LAK on r2SCAN geometries run on amorphous InGaZnO4 of low density (5.53 g/cm³), O atom (neighbours Zn at 1.95 Å (which has 4 O), Zn at 2.11 Å (4 O), In at 2.11 Å (6 O), In at 2.13 Å (5 O); 2.34 Å from the defect) at interstitial H (charge -1; as H on metal; nearest metals Zn at 1.6 Å, Zn at 1.7 Å, Zn at 2.9 Å, Zn at 3.1 Å and In at 3.3 Å) (remark: such values missed their lab check; a learned potential made the glass; usually not the lowest form at this charge; the sign means little, as η is near 1) finished: quadrupole coupling C_Q of ¹⁷O = -1.72 MHz, field-gradient asymmetry η = 0.95